Computed values

Compound, Space group, Method, Result, measured
CdGeAsP, "Cc, No. 9", r²SCAN, V_zz at the Cd nucleus 5.82 ×10²¹ V/m²; (V_xx − V_yy)/V_zz at the Cd site 0.18; V_zz at the Ge nucleus 0.51 ×10²¹ V/m²; (V_xx − V_yy)/V_zz at the Ge site 0.59; absolute value of eQV_zz/h at the germanium nucleus 2.42 MHz; Ge NQR frequency ν_NQR (highest line) 0.392 MHz, -
RhSn, "P6₃/mmc, No. 194", r²SCAN, "resistivity × MFP, worst axis 23.6 ×10⁻¹⁶ Ω m²", -
SrPt₂Sb₂, "P4/nmm, No. 129", HSE06, calculated E_gap 0.00 eV, "SrPt2Sb2 (phase not stated): band gap 0 eV (a metal, no gap)"
TlPuCl₅, "C2/c, No. 15", r2SCAN+rVV10, effective density of states at the valence band edge at 300 K 8.9e+19 cm⁻³; VB1–VB2 splitting in the spin channel of the VBM 0.00 eV; absolute VBM↑–VBM↓ separation 0.37 eV, -
MgHf₂TiN₄, "Imma, No. 74", r²SCAN, CIE 1976 lightness 53; a* coordinate in CIELAB color space 29; b* 9; CIELAB chroma C* 31, -
BaCuMg₂Se₄, "Cmcm, No. 63", r²SCAN, interband ε_2 averaged over 800–2500 nm 4.7, -
CrB-type ZrPt, -, r²SCAN, Im ε_inter at ħω = 0.5 eV 55; Im ε_inter at ħω = 0.75 eV 54; Im ε_inter at ħω = 1 eV 43; Im ε_inter at ħω = 1.25 eV 30; Im ε_inter at ħω = 1.5 eV 23; Im ε_inter at ħω = 2 eV 16, -
yttrium monoxide, "Fddd, No. 70", r²SCAN, incompressibility 78 GPa, -